DFT results

Sc-Pt-Ag-In compound ScPtAgIn, film, in (110) orientation,, roughly 12 Å in thickness, outermost Ag sites occupied by Au / DFT-HSE06 (remark: doubtful) / density of states within about 0.2 eV of the Fermi level 0.377 states/eV per atom
TaPd8 (space group I4/mmm), (100) surface, 4.1 Å film / v2-sregTM / density of states within about 0.2 eV of the Fermi level 1.264 states/eV per atom
Sc-Pd-Ga compound Sc₂Pd₂Ga (space group Immm, orthorhombic) / BEEF-vdW / density of states within about 0.2 eV of the Fermi level 0.709 states/eV per atom
Fe-Ir compound Fe₃Ir, film, in (100) orientation,, thickness ≈ 8 Å, indexed as {0001} in the underlying hexagonal cell / HISS / density of states within about 0.2 eV of the Fermi level 0.224 states/eV per atom / spin polarisation near the Fermi level -23.10 % / largest spin moment on one atom 3.339 μB
La-Pd-In compound LaPdIn₄ (space group Cmcm, orthorhombic), (110) surface, 13.2 Å thick / HISS / density of states within about 0.2 eV of the Fermi level 0.340 states/eV per atom
LaAg2Zn2 (space group I4/mmm), (100) surface, 8.5 Å film / DFT-HSE06 (remark: doubtful) / density of states within about 0.2 eV of the Fermi level 0.475 states/eV per atom
(110)-oriented half-Heusler ZrNiBi surface, 6.6 Å thick / DFT-PBEsol / density of states within about 0.2 eV of the Fermi level 0.740 states/eV per atom
titanium niobium germanide Ti₂NbGe₆, film, in (001) orientation,, ~14 Å slab cut parallel to {0001} of the hexagonal parent structure, with Mo occupying the outermost Ti sites / DFT-HSE06 / density of states within about 0.2 eV of the Fermi level 0.435 states/eV per atom
iridium palladium arsenide IrPd₃As₈ (space group R3̄, rhombohedral), (0001) surface, 6.9 Å thick / DFT-PBEsol / density of states within about 0.2 eV of the Fermi level 0.513 states/eV per atom
Ir-Rh-Co compound IrRh₂Co₄ (space group C2/m, monoclinic), (100) surface, 12.7 Å thick / DFT (LDA) / density of states within about 0.2 eV of the Fermi level 1.636 states/eV per atom / spin polarisation near the Fermi level -13.02 % / largest spin moment on one atom 1.758 μB
Hf-Ti-Bi compound HfTiBi (space group Pnma, orthorhombic), (100) surface, 10.9 Å thick / r²SCAN+SOC / density of states within about 0.2 eV of the Fermi level 0.854 states/eV per atom
Y-Sc-Ru-Ag compound YScRuAg (space group P4mm, tetragonal), (110) surface, 11.7 Å thick / DFT-HSE06 / density of states within about 0.2 eV of the Fermi level 0.552 states/eV per atom